{"formula": "La3Rh2", "sg": "#167", "xc": "DFT-r2SCAN", "ε_2^inter(0.5 eV)": 45, "ε_2^inter(0.75 eV)": 30, "ε_2^inter(1 eV)": 30, "ε_2^inter(1.25 eV)": 30, "ε_2^inter(1.5 eV)": 25, "ε_2^inter(2 eV)": 16}
{"formula": "La2MgRh3Si4", "sg": "#115", "xc": "DFT-r2SCAN", "ε_2^inter(3 eV)": 9.6, "ε_2^inter(5 eV)": 7.7}